{"formula": "Al3As2P", "sg": "C2", "case": "(100) face, d_slab = 17.8 Å", "xc": "HSE06 hybrid DFT", "average nearest-neighbor distance ⟨dNN⟩ [Å]": 2.391, "separation of the film's two opposite outermost atomic planes [Å]": 16.38, "minimum distance between any two atoms [Å]": 2.325}
{"formula": "Co4NiPt", "sg": "Pmm2", "case": "(110) face, d_slab = 8.2 Å", "xc": "r2SCAN meta-GGA", "magnetization M [Bohr magnetons per atom]": 1.46}
{"formula": "ClLaO2Pb", "sg": "P21/m", "xc": "HSE06 hybrid DFT", "calculated minimum vertical band gap [eV]": 4.390}
{"formula": "SrPtAl6", "sg": "P4/mmm", "case": "neutral Al vacancy (5-fold site), 32-atom cell", "xc": "DFT (PBEsol)", "N(E) within ~0.4 eV of EF [states/eV per atom]": 0.331}